Calculated properties

Calculations on Ga1 In1 Se2 (space group P6_3mc, hexagonal) (-0.5% (0001) biaxial strain) with PET-OMat-S+D3(BJ) (machine-learned potential) yield an energy relative to the unstrained cell of 0.381 meV/atom and a mean in-plane stress, positive in tension of -0.465 GPa.
With Stillinger-Weber (force field), we obtain for S1 Se1 Zn2 (space group R3m, rhombohedral) (uniaxial ε_[0001] = +2.4%, ε⊥ = 0) an energy relative to the unstrained cell of 5.653 meV/atom and a uniaxial stress, positive in tension of 3.487 GPa.